Simulation summary

| compound | symmetry | method | remark | result |
|---|---|---|---|---|
| K2Ni2Mo3O12 | P21/c | r2SCAN+U | - | mean Bader charge (K) 0.89 e; mean Bader charge (Ni) 1.41 e; mean Bader charge (Mo) 2.76 e; mean Bader charge (O) -1.07 e |
| Hf3Cu4Ga2 | C2/m | r2SCAN | - | plasma frequency 3.43 eV; rms Fermi velocity 3.68 ×10⁵ m/s; resistivity times mean free path 16.5 ×10⁻¹⁶ Ω m²; lowest plasma frequency 2.99 eV; highest plasma frequency 3.81 eV; resistivity times mean free path along best axis 13.3 ×10⁻¹⁶ Ω m² |
| perovskite CeFeO3 | - | r2SCAN+U | - | nearest neighbours (Fe–O) 2.01 Å; nearest neighbours (Ce–O) 2.37 Å |
| MnTaWO6 | P42nm | r2SCAN+U | - | formation energy -2.6 eV/atom |
| Mg2Ag3Zn3 | Pmmm | r2SCAN | - | volume 16 Å³/atom |
| MgPdAgGa | F-43m | r2SCAN | - | nearest neighbours (Mg–Ag) 2.74 Å; nearest neighbours (Mg–Pd) 2.74 Å; nearest neighbours (Pd–Ga) 2.74 Å |
| CeMoN3 | Pnma | r2SCAN | - | reflectance (450 nm) 43 %; reflectance (550 nm) 44 %; reflectance (633 nm) 44 %; reflectance (650 nm) 44 % |
| BaGa2SiSe6 | P1 | r2SCAN+rVV10 | - | electron effective mass 0.49 m_e |
| MgIrPdZn | F-43m | r2SCAN | metallic, and in good metals electrons carry most of the heat | bulk over shear modulus 2.29; longitudinal sound speed 4.77 km/s; transverse sound speed 2.50 km/s; mean sound speed 2.80 km/s; Debye temperature 343 K; minimum lattice thermal conductivity 0.92 W/(m K) |
| TmCd2SbO6 | R3 | r2SCAN shifted to the HSE06 gap | 4f levels left out | onset of direct absorption at 1 per μm 4.11 eV; calculated onset above band gap 0.64 eV; onset of direct absorption at 10 per μm 4.68 eV; direct absorption at 589 nm 0.00 per μm; efficiency of an ideal solar cell 0.5 μm thick by direct absorption 0.1 % |
| Fr2Ni3S4 | Fmmm | r2SCAN+rVV10 | - | volume 25 Å³/atom |
| TlCdCoCl5 | C2/c | r2SCAN+U+rVV10 shifted to the HSE06 gap | - | refractive index at long wavelengths 1.86; electronic permittivity 3.45; refractive index at 589 nm 1.90; birefringence at long wavelengths 0.025; birefringence at 589 nm 0.027; Abbe number 29 |
| Ca2Sn3O8 | P63mc | r2SCAN | - | field gradient Vzz (Sn) 13.4 ×10²¹ V/m²; field gradient's asymmetry (Sn) 0.07 |
| Ba4ZnAl3 | Pmm2 | r2SCAN | - | volume 37 Å³/atom |
| Ni2MnGeO6 | R3 | r2SCAN+U | - | volume 9 Å³/atom |
| Cd2PCl2 | P21/c | r2SCAN | - | electron density of states mass 1.0 m_e; effective density of conduction states at 300 K 2.6e+19 per cm³; distance to the next conduction band 0.09 eV; hole mass 0.58 m_e; hole density of states mass 1.2 m_e; effective density of valence states at 300 K 3.4e+19 per cm³ |